Calculated properties

## migration of the O atom deeper into Ru at its (10$\bar{1}$1) surface, O coverage 4.5 nm⁻² (3 per cell), least strongly bound atom, lowest-energy subsurface site at depth ≤ 2.15 Å → lowest-energy site at depth 2.15–4.3 Å, others stay on the surface
rev-vdW-DF2 results
remark: not checked against measurements
E$_a$ (overall, without ZPE): 2.63 eV
ZPE correction to the activation energy: -0.03 eV
attempt frequency at 300 °C: 8.2e+12 s⁻¹